Formula  Space group  observed  Functional  Remark  Highest Γ-point phonon frequency [cm-1]
TlCl  F-43m  TlCl (CsCl type, Pm-3m): zone-centre TO phonon 63.7 cm⁻¹  DFT (PBE)  without LO-TO splitting  97
B₃NPAs  Cm, no. 8  -  GFN1-xTB (tight binding)  without LO-TO splitting  919